{"compound": "iridium", "space_group": "Fm3̄m", "system": "constant hydrostatic P = 8 GPa, tension ∥ [111], other σ_ij relaxed, σ and ε referenced to the state under P alone", "method": "r2SCAN meta-GGA", "remark": "past the first instability in r2SCAN", "ρv² of the slowest elastic wave at 10% elongation [GPa]": 89.4, "ρv² of the slowest elastic wave at 15% elongation [GPa]": 15.0}
{"compound": "platinum dialuminide", "space_group": "Fm3̄m", "system": "fluorite structure, uniaxial tension along [100], all other stress components relaxed", "method": "r2SCAN meta-GGA", "remark": "past the first instability in r2SCAN", "ρv² of the slowest elastic wave at 10% elongation [GPa]": -7.9, "ρv² of the slowest elastic wave at 12.5% elongation [GPa]": -18.7, "ρv² of the slowest elastic wave at 20% elongation [GPa]": -36.7, "ρv² of the slowest elastic wave at 30% elongation [GPa]": -67.1, "ρv² of the slowest elastic wave at 47.5% elongation [GPa]": -29.3}
{"compound": "silicon carbide", "space_group": "F4̄3m", "system": "stretched along [110], otherwise unconstrained", "method": "r2SCAN meta-GGA", "ρv² of the slowest elastic wave at 22.5% elongation [GPa]": 22.0}
{"compound": "silicon nitride", "space_group": "P6₃/m", "system": "structure type β-Si₃N₄, shear loading on (112̄0) parallel to [0001], other σ_ij = 0", "method": "r2SCAN meta-GGA", "minimum acoustic wave modulus ρv_min² (26.2% shear strain) [GPa]": 33.9}
{"compound": "ZrO2", "space_group": "P42/nmc", "system": "tetragonal structure, in tension along [001], other stresses relaxed", "method": "r2SCAN meta-GGA", "remark": "past the first instability in r2SCAN", "ρv² of the slowest elastic wave at 5% elongation [GPa]": -10.5, "ρv² of the slowest elastic wave at 7.5% elongation [GPa]": -25.0, "ρv² of the slowest elastic wave at 12.5% elongation [GPa]": -40.0}
{"compound": "nickel monoaluminide", "space_group": "Pm3̄m", "system": "triaxial tension, σ_1 = σ_2 = σ_3", "method": "r2SCAN meta-GGA", "remark": "past the first instability in r2SCAN", "ρv² of the softest acoustic branch in the long-wave limit (mean linear strain ε = 10%) [GPa]": 13.6, "ρv² of the softest acoustic branch in the long-wave limit (mean linear strain ε = 12%) [GPa]": 13.3}
{"compound": "TiN", "space_group": "Fm-3m", "system": "under a constant hydrostatic tension of 2 GPa, in tension along [100], other stresses relaxed, stress and strain counted from the hydrostatic state", "method": "r2SCAN meta-GGA", "remark": "past the first instability in r2SCAN", "ρv² of the slowest elastic wave at 10% elongation [GPa]": 76.9, "ρv² of the slowest elastic wave at 12.5% elongation [GPa]": 31.1}
{"compound": "aluminum nitride", "space_group": "P6₃mc", "system": "B4 structure, equitriaxial tension", "method": "r2SCAN meta-GGA", "ρv² of the softest acoustic branch in the long-wave limit (mean linear strain ε = 12%) [GPa]": 60.4}
{"compound": "GaN", "space_group": "P63mc", "system": "wurtzite structure, in uniaxial strain normal to (10-10), lateral lattice held", "method": "r2SCAN meta-GGA", "ρv² of the slowest elastic wave at 15% elongation [GPa]": 59.9}
{"compound": "tungsten disilicide", "space_group": "I4/mmm", "system": "C11b-type structure, under isotropic tensile stress", "method": "r2SCAN meta-GGA", "remark": "past the first instability in r2SCAN", "ρv² of the softest acoustic branch in the long-wave limit (mean linear strain ε = 10%) [GPa]": 68.4}
{"compound": "aluminum", "space_group": "Fm3̄m", "system": "stretched along [211], otherwise unconstrained", "method": "r2SCAN meta-GGA", "ρv² of the slowest elastic wave at 10% elongation [GPa]": 13.2, "ρv² of the slowest elastic wave at 12.5% elongation [GPa]": 7.0}
{"compound": "molybdenum disilicide", "space_group": "I4/mmm", "system": "C11b structure, [100] tension at a constant hydrostatic pressure of 4 GPa, other stress components relaxed, stress and strain relative to the hydrostatic state", "method": "r2SCAN meta-GGA", "remark": "past the first instability in r2SCAN", "ρv² of the slowest elastic wave at 15% elongation [GPa]": 67.2}
{"compound": "molybdenum", "space_group": "Im3̄m", "system": "(111) biaxial tension, equal in-plane strains, zero out-of-plane normal stress", "method": "r2SCAN meta-GGA", "smallest elastic wave modulus when biaxially strained by 4% [GPa]": 76.9}
{"compound": "niobium trialuminide", "space_group": "I4/mmm", "system": "D022 structure, in tension along [110], other stresses relaxed", "method": "r2SCAN meta-GGA", "ρv² of the slowest elastic wave at 17.5% elongation [GPa]": 20.8}
{"compound": "indium phosphide", "space_group": "F4̄3m", "system": "(100) biaxial tension, equal in-plane strains, zero out-of-plane normal stress", "method": "r2SCAN meta-GGA", "smallest elastic wave modulus when biaxially strained by 20% [GPa]": 5.3}
{"compound": "aluminum oxide", "space_group": "R3̄c", "system": "corundum-type, under pure shear stress along [11̄00] on (0001)", "method": "r2SCAN meta-GGA", "minimum acoustic wave modulus ρv_min² (17.5% shear strain) [GPa]": 2.2}